Simulation summary

At the r2SCAN+U level, CoFeVO₅ in #12 shows a spin polarisation of a current along its best direction of 0.0 %, a largest altermagnetic splitting of 0.00 eV, a mean altermagnetic splitting of 0.000 eV and a lead of the best altermagnetic order over the best other of 0.0 meV per magnetic atom. At the r2SCAN+U level, CoMnO3 in R3c shows a spin polarisation of a current along its best direction of 0.0 %, a largest altermagnetic splitting of 0.00 eV, a mean altermagnetic splitting of 0.000 eV and a lead of the best altermagnetic order over the best other of -4.7 meV per magnetic atom. At the r2SCAN+rVV10 level, rutile-type RuO₂ shows a spin polarisation of a current along its best direction of 3 %, a largest altermagnetic splitting of 0.68 eV, a mean altermagnetic splitting of 0.139 eV and a lead of the best altermagnetic order over the best other of 22.8 meV per magnetic atom. According to r2SCAN meta-GGA, Co₂O(SO₄) in #12 has a spin polarisation of a current along its best direction of 0.0 %, a largest altermagnetic splitting of 0.00 eV, a mean altermagnetic splitting of 0.000 eV and a lead of the best altermagnetic order over the best other of -17.6 meV per magnetic atom. According to r2SCAN+U+rVV10, K₂VBr₄F₂ in #139 has a spin polarisation of a current along its best direction of 0.0 %, a largest altermagnetic splitting of 0.00 eV and a mean altermagnetic splitting of 0.000 eV. According to r2SCAN+rVV10, K2OsBr6 in I4/mmm has a spin polarisation of a current along its best direction of 0.0 %, a largest altermagnetic splitting of 0.00 eV and a mean altermagnetic splitting of 0.000 eV. At the r2SCAN meta-GGA level, Li₂MnOSe in #74 shows a spin polarisation of a current along its best direction of 0.0 %, a largest altermagnetic splitting of 0.00 eV, a mean altermagnetic splitting of 0.000 eV and a lead of the best altermagnetic order over the best other of -77.6 meV per magnetic atom. At the r2SCAN+U level, CsV2F6 in Imma shows a spin polarisation of a current along its best direction of 0.0 %, a largest altermagnetic splitting of 0.00 eV, a mean altermagnetic splitting of 0.000 eV and a lead of the best altermagnetic order over the best other of -32.7 meV per magnetic atom. At the r2SCAN meta-GGA level, MnCo₂Ga₅ in #131 shows a spin polarisation of a current along its best direction of 0.0 %, a largest altermagnetic splitting of 0.00 eV, a mean altermagnetic splitting of 0.000 eV and a lead of the best altermagnetic order over the best other of -50.0 meV per magnetic atom. According to r2SCAN+U, double perovskite Ca₂FeMoO₆ has a spin polarisation of a current along its best direction of 0.0 %, a largest altermagnetic splitting of 0.00 eV, a mean altermagnetic splitting of 0.000 eV and a lead of the best altermagnetic order over the best other of -7.3 meV per magnetic atom. According to r2SCAN+U, MnCrF₄ in #109 has a spin polarisation of a current along its best direction of 0.0 %, a largest altermagnetic splitting of 0.00 eV, a mean altermagnetic splitting of 0.000 eV and a lead of the best altermagnetic order over the best other of -5.4 meV per magnetic atom. According to r2SCAN+U, KFeF₃ in #65 has a spin polarisation of a current along its best direction of 0.0 %, a largest altermagnetic splitting of 0.00 eV and a mean altermagnetic splitting of 0.000 eV. According to r2SCAN meta-GGA, SrV₂H₆ in #227 has a spin polarisation of a current along its best direction of 0.0 %, a largest altermagnetic splitting of 0.00 eV, a mean altermagnetic splitting of 0.000 eV and a lead of the best altermagnetic order over the best other of 0.0 meV per magnetic atom. According to r2SCAN+rVV10, Co₂(CO₃)Br₂ in #5 has a spin polarisation of a current along its best direction of 0.0 %, a largest altermagnetic splitting of 0.00 eV, a mean altermagnetic splitting of 0.000 eV and a lead of the best altermagnetic order over the best other of -17.5 meV per magnetic atom. At the r2SCAN+U level, SrMoO3 in P21/m shows a spin polarisation of a current along its best direction of 0.0 %, a largest altermagnetic splitting of 0.00 eV, a mean altermagnetic splitting of 0.000 eV and a lead of the best altermagnetic order over the best other of -11.5 meV per magnetic atom. According to r2SCAN+U, VClF in #109 has a spin polarisation of a current along its best direction of 0.0 %, a largest altermagnetic splitting of 0.00 eV, a mean altermagnetic splitting of 0.000 eV and a lead of the best altermagnetic order over the best other of -0.2 meV per magnetic atom.